Calculated properties

Calculations on Hf₂NbMn₈Al [P3m1, trigonal] with r2SCAN yield a magnetic moment per atom of 0.00 μ_B/atom.

With HSE06, we obtain for Pb5HfTi4O15 [Cm] a computed band gap including spin-orbit coupling of 3.14 eV.